First-principles data

At the HSE level, orthorhombic VBaS3(110) surface (23.0-Å-thick slab) (remark: doubtful: it includes the strain energy of another functional's geometry) shows a specific surface energy of 0.27 J/m².